Simulation summary

| Formula | Method | Remark | Thermochemical threshold energy at 0 K [eV] |
|---|---|---|---|
| the gas-phase dissociative electron attachment e⁻ + BH2I → BH2⁻ + I | B2GP-PLYP-D3(BJ)//ωB97X-D3(BJ) | not checked against measurements; a ground state's spin is unsure | 3.48 |